First-principles data

With DFT (PBEsol), we obtain for Hg substituting for Ag (Hg(Ag)) in AgInSe2 (AISe) (R-3m, #166) (site fraction 1/7) a lattice constant a of 3.952 Å, a lattice constant c of 19.43 Å, a mean distance from the doped site to its 6 nearest neighbours of 2.846 Å and a change in volume per atom of 1.115 %.
Calculations on a neutral vanadium-on-Ta antisite defect (site 1 of 2) in VWTa2S8 (P3m1, #156) (cell size N_atoms = 36) with rVV10 yield a density of states within about 0.4 eV of the Fermi level of 0.407 states/eV per atom, a spin polarisation near the Fermi level of -16.01 %, a net spin moment of the cell of 5.041 μB and a largest spin moment on one atom of 1.108 μB.
With r2SCAN meta-GGA, we obtain for N substituting for O in La9Al3O2 (P-3m1) (1 in 4) a lattice constant a of 7.152 Å, a lattice constant c of 8.771 Å, a mean distance from the doped site to its 6 nearest neighbours of 2.503 Å and a change in volume per atom of 0.453 %.
Calculations on a (001) slab of Au2Ba3Ge4 (film thickness ~9 Å, plane indexed on the ordered lattice, La replacing the outermost Ba atoms) with HSE06 hybrid DFT yield a calculated band gap of 0.0 eV.
With r2SCAN meta-GGA, we obtain for CuZrSi (Pnma, #62) a formation energy of -0.7 eV per atom.
Calculations on SrNi2Ga2 (I4/mmm) with r2SCAN+rVV10 yield a volume of 18 Å³ per atom.
With DFT (PBEsol), we obtain for AgPdY2 (P4/mmm, #123) a volume of 22 Å³ per atom.
With DFT-LDA, we obtain for a (110) film of Nb2WMo (about 9 Å thick, with Ta for the outermost Mo) a work function of 4.9 eV.